Computed values

ZnSnSbP (Cc) | DFT-r2SCAN | m_e* 0.05 m0
Ba2TlNbO6 (I4/m) | DFT-HSE06 | m_e* 0.34 m0
cubic perovskite CsMgCl3 | DFT-PBEsol | m_e* 0.35 m0
Sn2PtS6 (C2/m) | rVV10 (remark: doubtful) | m_e* 0.44 m0
Ga4Al2P3As3 (P-4m2) | rVV10 (remark: doubtful) | m_e* 0.11 m0
Ag2CuGaF6 (C2/m) | r2SCAN+SOC | m_e* 0.89 m0
Cu2CaSnSe3S (Cm) | MS-PBEl | m_e* 0.15 m0
LaBiInS4Cl (Cm) | mBEEF | m_e* 0.49 m0
ordered Cs0.5K0.5AgTe (P-3m1) | TM | m_e* 0.10 m0
Pb2BiSbSe5 (Cm) | HISS | m_e* 0.21 m0
Ba2CdO3 (P-3m1) | optB88-vdW | m_e* 0.35 m0
ordered Pb2CdSe1.5S1.5 (C2) | DFT-r2SCAN (remark: doubtful) | m_e* 0.19 m0
Pb4HgS2Se3 (R3m) | optB88-vdW | m_e* 0.11 m0
ordered CaSe0.2S0.6Te0.2 (Cm) | WC (remark: doubtful) | m_e* 0.40 m0
Na2Li3InO4 (C2) | GAM | m_e* 0.44 m0
FrNa2AsS4 (I-42m) | DFT-r2SCAN | m_e* 0.90 m0
CaAl2Se4 (I-42m) | DFT-r2SCAN | m_e* 0.25 m0
AgHg2BSe4 (I-4) | mBJ | m_e* 0.10 m0
Cs2RbNbSe3Te (Cm) | DFT-PBEsol | m_e* 1.15 m0
half-Heusler TaIrSn | mTASK | m_e* 0.29 m0
Ba2Ag2S2Se (C2/m) | DFT-PBEsol (remark: doubtful) | m_e* 0.26 m0
CsKMgSe2 (I-4m2) | DFT-PBEsol | m_e* 0.23 m0
BaTl2S2Se2 (Cccm) | rMGGAC | m_e* 0.46 m0
CdB2GeO6 (R-3) | DFT-r2SCAN | m_e* 0.48 m0
Pd2P4S5O7 (P1) | DFT-HSE06 (remark: doubtful) | m_e* 3.10 m0
K2PbHgCl6 (R3) | DFT-PBEsol | m_e* 0.46 m0
SnPtS4 (P-3m1) | DFT (LDA) | m_e* 0.43 m0
LiLuRuH6 (F-43m) | DFT-r2SCAN | m_e* 0.65 m0
Cs2AgBiCl6 double perovskite | mBJ | m_e* 0.49 m0
CdPbTe2 (R3m) | vdW-DF2 | m_e* 0.18 m0
FrInS2 (C2/c) | DFT-PBEsol | m_e* 0.28 m0
KGaO2 (I-42d) | DFT-PBEsol | m_e* 0.38 m0